{"compound": "OH-terminated m-HfO2(001) (7.6 bridging OH nm⁻²)", "system": "O atom (in MoO2; bonded to Mo, and to Hf of the surface) of the adsorbed product of the step O-H* + O-MoO2Cl* → (O)2MoO2* + HCl (earlier: MoO2Cl2 binds at O-H and loses Cl as HCl), coverage 0.95 per nm²", "method": "HSE06 ΔSCF on r²SCAN+rVV10 geometries", "remark": "its lab check passed, but had no case like this; the product may have lower forms", "core-level O 1s binding energy (from the vacuum level of the adsorbate-free surface, calibrated to one measured line) [eV]": 535.68, "core-level O 1s binding-energy shift (relative to the substrate's own line) [eV]": 0.37}
{"compound": "α-cristobalite SiO2(101) surface with 4.9 single silanol groups per nm²", "system": "O atom (in C4H10GaO3; bonded to C and O) of the adsorbed product of the step O-GaEt2* + O3 → O-GaEt(CH2CH2-OOOH)* (earlier: GaEt3 binds at O-H and loses Et as C2H6), coverage 0.61 per nm²", "method": "HSE06 ΔSCF on r²SCAN+rVV10 geometries", "remark": "its lab check passed, but had no case like this; the product may have lower forms; less sure, as electrons probably drifted into a level that the hole pulls down", "core-level O 1s binding energy (from the vacuum level of the adsorbate-free surface, calibrated to one measured line) [eV]": 538.97, "core-level O 1s binding-energy shift (relative to the substrate's own line) [eV]": 1.02}
{"compound": "surface-hydroxylated bixbyite-structured In2O3(111) bearing 3.4 bridge-bonded OH per nm²", "system": "O atom (in CH3O; bonded to C, and to 2 In of the surface) of the adsorbed product of the step OH* + MeOH → OMe* + H2O, coverage 0.56 per nm²", "method": "HSE06 ΔSCF on r²SCAN+rVV10 geometries", "remark": "the product may have lower forms", "core-level O 1s binding energy (from the vacuum level of the adsorbate-free surface, calibrated to one measured line) [eV]": 535.04, "core-level O 1s binding-energy shift (relative to the substrate's own line) [eV]": 1.21}
{"compound": "hydroxylated anatase TiO2(001) at a terminal OH coverage of 4.7 nm⁻²", "system": "O atom (in C6H18N3O3Ti; bonded to 2 O) of the adsorbed product of the step O-Ti(NMe2)3* + O3 → O-Ti(NMe2)2(NMeCH2-OOOH)* (earlier: Ti(NMe2)4 binds at O-H and loses NMe2 as HNMe2), coverage 0.78 per nm²", "method": "r²SCAN ΔSCF on r²SCAN+rVV10 geometries", "remark": "its lab check passed, but had no case like this; the real surface's full reconstruction is left out; the product may have lower forms; less sure, as electrons probably drifted into a level that the hole pulls down", "core-level O 1s binding energy (from the vacuum level of the adsorbate-free surface, calibrated to one measured line) [eV]": 540.11, "core-level O 1s binding-energy shift (relative to the substrate's own line) [eV]": 4.46, "final-state (screening) part of the O 1s shift (relative to the substrate's own line) [eV]": 1.25}
{"compound": "hydroxylated wurtzite ZnO(0001) (5.6 bridging OH/nm²)", "system": "surface O atom (bonded to Zn, and to Si of the adsorbate; accepting an H bond from O; 0.6 Å above the adsorbate-free surface's top heavy atom) beside reacted SiHCl3 (split into Cl2HSi (on O) and Cl (on Zn)), coverage 0.92 per nm²", "method": "r²SCAN ΔSCF on r²SCAN+rVV10 geometries", "remark": "its lab check passed, but had no case like this; the slab has an unscreened polarization field; the slab's own field lowers the top's lines by roughly 0.2 eV against the substrate's; other products may be lower", "core-level O 1s binding energy (from the vacuum level of the adsorbate-free surface, calibrated to one measured line) [eV]": 534.17, "core-level O 1s binding-energy shift (relative to the substrate's own line) [eV]": 0.89, "initial-state part of the O 1s shift (relative to the substrate's own line) [eV]": -0.04}
{"compound": "monoclinic HfO2(001) sandwiched between Ti3AlC(001) electrodes", "system": "O atom (bonded to 1 Al at 1.82 Å and 2 Hf at 2.06 to 2.10 Å; bonded to the added Al; 1.8 Å into the monoclinic HfO2(001) from the electrode's outer plane) at Al on Ti's site (in the electrode's outer plane) in a stack", "method": "r²SCAN ΔSCF", "remark": "atoms' shifts narrowly missed their lab check; one small model of the interface; the stack's own moments are left out; the oxide's binding energies are probably too high", "core-level O 1s binding energy (from the Fermi level, calibrated to one measured line) [eV]": 531.09}
{"compound": "amorphous InGaZnO4 with 6.9 OH per nm²", "system": "O atom (in C4H11O3Si; bonded to C and Si) of the adsorbed product of the step O-Si(OEt)3* + H2O → O-Si(OH)(OEt)2* + EtOH (earlier: Si(OEt)4 binds at O-H and loses OEt as EtOH), coverage 0.86 per nm²", "method": "HSE06 ΔSCF on r²SCAN+rVV10 geometries", "remark": "its lab check passed, but had no case like this; one small patch, and a learned potential made the glass; the surface is metastable, as it has a lower form; the product may have lower forms", "core-level O 1s binding energy (from the vacuum level of the adsorbate-free surface, calibrated to one measured line) [eV]": 536.44, "core-level O 1s binding-energy shift (relative to the substrate's own line) [eV]": 1.90}
{"compound": "hydroxylated α-Al2O3(0001) (5.1 terminal OH/nm², 5.1 bridging OH/nm²)", "system": "surface O atom (bonded to 3 Al; 2.4 Å below the adsorbate-free surface's top heavy atom) beside reacted HCl (split into Cl (with no bond to the surface) and H (on O)), coverage 0.73 per nm²", "method": "PBEsol ΔSCF on r²SCAN+rVV10 geometries", "remark": "its lab check passed, but had no case like this; other products may be lower", "core-level O 1s binding energy (from the vacuum level of the adsorbate-free surface, calibrated to one measured line) [eV]": 536.19, "core-level O 1s binding-energy shift (relative to the substrate's own line) [eV]": -0.32}
{"compound": "β-Si3N4(0001) surface with 6.0 NH2 and 6.0 NH groups per nm²", "system": "O atom (in a molecule with no bond to the surface; bonded to C and Si; one of 3 alike) of intact adsorbed (3-aminopropyl)triethoxysilane, coverage 0.67 per nm²", "method": "HSE06 ΔSCF on r²SCAN+rVV10 geometries", "remark": "its lab check passed, but had no case like this", "core-level O 1s binding energy (from the vacuum level of the adsorbate-free surface, calibrated to one measured line) [eV]": 536.66}
{"compound": "hydroxylated monoclinic ZrO2(-111), with 4.5 bridging OH per nm²", "system": "surface O atom (bonded to 3 Zr, and to Si of the adsorbate; 0.8 Å below the adsorbate-free surface's top heavy atom) beside intact adsorbed SiH3(NiPr2), coverage 0.75 per nm²", "method": "HSE06 ΔSCF on r²SCAN+rVV10 geometries", "remark": "its lab check passed, but had no case like this; a bond of the surface opens", "core-level O 1s binding energy (from the vacuum level of the adsorbate-free surface, calibrated to one measured line) [eV]": 534.96, "core-level O 1s binding-energy shift (relative to the substrate's own line) [eV]": 0.33}
{"compound": "clean Al(111) surface", "system": "O atom (in C3NiO3; bonded to C; one of 3 alike) of the adsorbed product of the step Ni(CO)4 → Ni(CO)3* + CO*, coverage 0.91 per nm²", "method": "RPBE ΔSCF on r²SCAN+rVV10 geometries", "remark": "its lab check passed, but had no case like this; the product may have lower forms", "core-level O 1s binding energy (from the Fermi level, calibrated to one measured line) [eV]": 532.85}
{"compound": "orthorhombic Hf0.5Zr0.5O2 between W(001) electrodes with 6.0 more O per nm²", "system": "O atom (bonded to 1 W at 2.00 Å and 2 Zr at 2.09 to 2.12 Å; 3.4 Å from the defect's centre; 2.1 Å into the orthorhombic Hf0.5Zr0.5O2 from the electrode's outer plane that the polarization points towards) at C on O's site (in the electrode's outer plane that the polarization points towards) in a stack", "method": "LAK ΔSCF on r²SCAN geometries", "remark": "atoms' shifts narrowly missed their lab check; one small model of the interface; the stack has a lower, rebuilt form; atoms move off their sites; the oxide's binding energies are probably too high", "core-level O 1s binding energy (from the Fermi level, calibrated to one measured line) [eV]": 530.70}
{"compound": "amorphous Ta2O5 bearing 4.7 OH groups per square nanometer", "system": "surface O atom (bonded to 2 Ta, and to Ti of the adsorbate; 1.7 Å below the adsorbate-free surface's top heavy atom; one of 2 alike) beside the adsorbed product of the step O-H* + TiCl4 → O-TiCl3* + HCl, coverage 0.79 per nm²", "method": "HSE06 ΔSCF on r²SCAN+rVV10 geometries", "remark": "its lab check passed, but had no case like this; one small patch, and a learned potential made the glass; the surface is metastable, as it has a lower form; the product may have lower forms", "core-level O 1s binding energy (from the vacuum level of the adsorbate-free surface, calibrated to one measured line) [eV]": 535.22, "core-level O 1s binding-energy shift (relative to the substrate's own line) [eV]": -0.10}
{"compound": "bare Si(111) reconstructed 2×2 with adatoms and rest atoms", "system": "O atom (bonded to H and C) of intact adsorbed acetic acid, coverage 0.65 per nm²", "method": "r²SCAN ΔSCF on r²SCAN+rVV10 geometries", "remark": "the real surface's full reconstruction is left out; at best metastable, as a reacted form is lower; a bond of the surface opens", "core-level O 1s binding energy (from the vacuum level of the adsorbate-free surface, calibrated to one measured line) [eV]": 537.69}
{"compound": "hydroxylated hexagonal La2O3(0001) (10.0 OH/nm²)", "system": "surface O atom (bonded to H and 2 La, and to Zn of the adsorbate; level with the adsorbate-free surface's top heavy atom; one of 3 alike) beside the adsorbed product of the step O-H* + ZnEt2 → O-ZnEt* + C2H6, coverage 0.83 per nm²", "method": "r²SCAN ΔSCF on r²SCAN+rVV10 geometries", "remark": "its lab check passed, but had no case like this; one of several forms of this termination; the surface is metastable, as it has a lower form; the product may have lower forms; a little less sure, as it converged slowly", "core-level O 1s binding energy (from the vacuum level of the adsorbate-free surface, calibrated to one measured line) [eV]": 534.94}
{"compound": "Ru(0001), with a quarter layer of O in hcp hollows (2×2)", "system": "O atom (bonded to C and Si, and to Ru of the surface; one of 2 alike) of intact adsorbed Si(nPr)(OMe)3, coverage 0.57 per nm²", "method": "RPBE ΔSCF on r²SCAN+rVV10 geometries", "remark": "its lab check passed, but had no case like this", "core-level O 1s binding energy (from the Fermi level, calibrated to one measured line) [eV]": 532.49}